First-principles data

r²SCAN+U+rVV10 gives CsCrVI6 (P312) a m*_DOS (electrons) of 7.8 mₑ, an effective density of states in the conduction band at 300 K of 5.4e+20 cm^-3, a gap to the next-higher conduction band in the same spin channel of 0.01 eV, an energy of the opposite-spin conduction band minimum above the CBM of 1.87 eV, a hole effective mass m_p* of 20 mₑ and an effective hole mass for density of states calculations of 9.4 mₑ.
r²SCAN+U predicts that CoRuF6 (P1) has a m*_DOS (electrons) of 22 mₑ, an effective density of states in the conduction band at 300 K of 2.7e+21 cm^-3, a gap to the next-higher conduction band in the same spin channel of 0.01 eV, a hole effective mass m_p* of 39 mₑ, an effective hole mass for density of states calculations of 26 mₑ and an effective DOS N_v (T = 300 K) of 3.4e+21 cm^-3.
r2SCAN meta-GGA gives Ruddlesden–Popper Li2SrNb2O7 (I4/mmm) a m*_DOS (electrons) of 1.2 mₑ, an effective density of states in the conduction band at 300 K of 3.4e+19 cm^-3, a splitting between the lowest and second-lowest conduction bands of 0.07 eV, a hole effective mass m_p* of 3.0 mₑ, an effective hole mass for density of states calculations of 4.2 mₑ and an effective DOS N_v (T = 300 K) of 2.2e+20 cm^-3.
r²SCAN+U+rVV10 gives Na5FeCl8 (sodium iron chloride) (Cmmm) a m*_DOS (electrons) of 22 mₑ, an effective density of states in the conduction band at 300 K of 2.7e+21 cm^-3, a gap to the next-higher conduction band in the same spin channel of 0.00 eV, a hole effective mass m_p* of 10 mₑ, an effective hole mass for density of states calculations of 6.5 mₑ and an effective DOS N_v (T = 300 K) of 4.2e+20 cm^-3.
r²SCAN+U gives CrP4O12 (C2/c) a m*_DOS (electrons) of 8.8 mₑ, an effective density of states in the conduction band at 300 K of 6.5e+20 cm^-3, a gap to the next-higher conduction band in the same spin channel of 0.00 eV, an energy of the opposite-spin conduction band minimum above the CBM of 2.91 eV, a hole effective mass m_p* of 3.6 mₑ and an effective hole mass for density of states calculations of 3.3 mₑ.
r²SCAN+U predicts that LaMn3Ga4O12 (lanthanum manganese gallium oxide) (Im-3) has a m*_DOS (electrons) of 12 mₑ, an effective density of states in the conduction band at 300 K of 1e+21 cm^-3, a gap to the next-higher conduction band in the same spin channel of 0.00 eV, a hole effective mass m_p* of 4.0 mₑ, an effective hole mass for density of states calculations of 12 mₑ and an effective DOS N_v (T = 300 K) of 1.1e+21 cm^-3.
r²SCAN+U predicts that Fe2(HPO3)F2 (Pnma) has a m*_DOS (electrons) of 21 mₑ, an effective density of states in the conduction band at 300 K of 2.5e+21 cm^-3, a gap to the next-higher conduction band in the same spin channel of 0.00 eV, a hole effective mass m_p* of 18 mₑ, an effective hole mass for density of states calculations of 15 mₑ and an effective DOS N_v (T = 300 K) of 1.4e+21 cm^-3.
r²SCAN+rVV10 gives C20H20CuN10O8 (P-1) a m*_DOS (electrons) of 15 mₑ, an effective density of states in the conduction band at 300 K of 1.5e+21 cm^-3, a gap to the next-higher conduction band in the same spin channel of 1.72 eV, an energy of the opposite-spin conduction band minimum above the CBM of 1.73 eV, a hole effective mass m_p* of 20 mₑ and an effective hole mass for density of states calculations of 11 mₑ.
r²SCAN+rVV10 predicts that Cs2CuMoS4 (cesium copper molybdenum sulfide) (Fddd) has a m*_DOS (electrons) of 2.6 mₑ, an effective density of states in the conduction band at 300 K of 1e+20 cm^-3, a gap to the next-higher conduction band in the same spin channel of 0.01 eV, a hole effective mass m_p* of 8.7 mₑ, an effective hole mass for density of states calculations of 6.0 mₑ and an effective DOS N_v (T = 300 K) of 3.7e+20 cm^-3.
r²SCAN+rVV10 predicts that RbPoS3 (P-1) has a m*_DOS (electrons) of 1.2 mₑ, an effective density of states in the conduction band at 300 K of 3.2e+19 cm^-3, a splitting between the lowest and second-lowest conduction bands of 0.87 eV, a hole effective mass m_p* of 5.2 mₑ, an effective hole mass for density of states calculations of 8.9 mₑ and an effective DOS N_v (T = 300 K) of 6.7e+20 cm^-3.
r2SCAN meta-GGA predicts that BaSnSi3O9 (P-6c2) has a m*_DOS (electrons) of 0.52 mₑ, an effective density of states in the conduction band at 300 K of 9.4e+18 cm^-3, a splitting between the lowest and second-lowest conduction bands of 1.45 eV, a hole effective mass m_p* of 3.4 mₑ, an effective hole mass for density of states calculations of 7.6 mₑ and an effective DOS N_v (T = 300 K) of 5.3e+20 cm^-3.
r²SCAN+rVV10 gives Ca3CdBr6Cl2 (C2/m) a m*_DOS (electrons) of 0.54 mₑ, an effective density of states in the conduction band at 300 K of 1e+19 cm^-3, a splitting between the lowest and second-lowest conduction bands of 1.41 eV, a hole effective mass m_p* of 3.7 mₑ, an effective hole mass for density of states calculations of 5.0 mₑ and an effective DOS N_v (T = 300 K) of 2.8e+20 cm^-3.